First-principles data

According to revPBE, CsTl3Pb4Br12 in #6 (remark: doubtful: it includes the strain energy of another functional's geometry) has an energy of mixing from CsPbBr3 and TlPbBr3 in the Pnma structure of -3.251 meV/atom.